one Cs atom on free-standing monolayer 1H-WS2 with O in place of one S of the upper face, where it lands from above
functional: r2SCAN+rVV10
remark: the spin state depends on the k-mesh
Hirshfeld spin population of Cs, N↑ − N↓: 0.00 μB
N↑ − N↓: 1 μB